First-principles data

| Crystal | Case | Theory | Root-mean-square (RMS) radius of the orbital occupied by the extra electron in the geometry-optimized anion [Å] |
|---|---|---|---|
| gaseous In(vinyl)2 | name: divinylindium | ωB97M-V//ωB97X-D3(BJ) | 2.1 |